First-principles data

compound	space group	method	result
orthorhombic BaCoF4	Cmc21, no. 36	r2SCAN	net magnetic moment μ 0.0 Bohr magnetons per atom
orthorhombic butter of arsenic	P212121, no. 19	MACE-MPA-0+D3(BJ) (machine-learned potential)	V/N 30 Å³/atom